DFT results

Crystal  Case  Functional  Remark  Isotropic ⁹¹Zr hyperfine coupling a [MHz]
m-zirconium(IV) oxide  Ta dopant on a Zr site neighboring a Cl dopant on an O site, charge 0, spin 1, on the O site with 3 Zr at a mean 2.09 Å, about C1 symmetry, nucleus: Zr with 6 O at 2.03 to 2.26 Å and 1 Cl at 2.61 Å, 3.63 Å from the atom with the most spin  r2SCAN on HSE06 geometries  hardly checked against measurements for such a metal; the isotropic part is numerically unsure by about 3 MHz; the isotropic part lacks core polarization; in a test radical the isotropic part was over 25% off the all-electron value  -4.44